Calculated properties

Within r2SCAN+rVV10, the etch step (*Ge)2(*SiCl)SiCl + Cl2(g) → (*Ge)2SiCl2 + *SiCl2 (Cl2 breaking the Si-Si dimer bond; Ge in place of two of the site's Si neighbours) on Si(100) 2×1 with both atoms of every dimer bearing one Cl (1.18 nm² cell) is found to have a length of the new Si-Cl bond in the product (shorter of two) of 2.11 Å and a length of the new Si-Cl bond in the product (longer of two) of 2.12 Å.